First-principles data

triclinic Mg4Al3Ru(HPO4)4(PO4)4·8H2O (P1)
functional: r²SCAN
cell volume per atom: 9.8 Å³ per atom